Q: What does PET-MAD-S 1.6 (machine-learned potential) give for hafnium nitride (HfN) [P63/mmc, no. 194] (-3% biaxial strain in the (0001) plane)?
A: The lowest zone-centre optic mode frequency (negative when imaginary) is 145.8 cm⁻¹.

Task: estimate the DFT (PBE) result for AlInN2 [I-42d, no. 122].
Answer: computed minimum direct band gap 1.271 eV
When Al0.5In0.5N (alloy, wurtzite, P63mc) is measured, the optical gap is 2.56 eV (film, sputtered on sapphire, degenerate n-type 10^20-10^21 cm-3, Burstein-Moss shifted).

Q: What does DFT (PBE) give for V17Y2B3 [R-3m, no. 166]?
A: The mean atomic volume is 14.6 A^3/atom.

Q: What does DFT (PBE) give for Ti3Zr2N5 [C2/m, no. 12] (-2.4% uniaxial strain along [001])?
A: The DOS within ~0.2 eV of E_F is 0.411 states/eV per atom, the elastic strain energy is 6.708 meV/atom and the σ_uniaxial (tensile > 0) is -8.154 GPa.